| Compound | Space group | Functional | Calculated E_g [eV] | expt. |
|---|---|---|---|---|
| okayamalite (Ca2SiB2O7) | - | HSE06 | 7.72 | - |
| V2(OH)2BrCl | P3m1 | HSE06 | 3.76 | - |
| C6H6N2O2 | P21/c | HSE06 | 2.07 | - |
| CaFe2Ti2(PO4)6 | R3 | HSE06 | 1.07 | - |
| Ag2PbF4 | I41/amd | HSE06 | 3.94 | - |
| Cs2RbNbTe4 | I-42m | HSE06 | 1.85 | - |
| Cs2PtAs | Amm2 | HSE06 | 0.00 | - |
| K7N12Cl | R-3 | HSE06 | 1.03 | - |
| Y2In5Sn | Pbam | r²SCAN | 0.00 | - |
| CaLa2Rh4Ga3 | P-4m2 | r²SCAN | 0.00 | - |
| Cs3Pu2Br9 | P-3m1 | r2SCAN+rVV10 | 1.07 | - |
| NaCe3S6 | Cmc21 | HSE06 | 0.56 | - |
| Sr3Au3Ga | C2/m | r²SCAN | 0.00 | - |
| CdIBr | P3m1 | HSE06 | 3.18 | - |
| double perovskite Sr2CoNbO6 | Fm-3m | r2SCAN+U | 2.46 | - |
| AgI | F-43m | HSE06 | 2.50 | band gap = 2.82 eV (sphalerite, 300 K, direct) |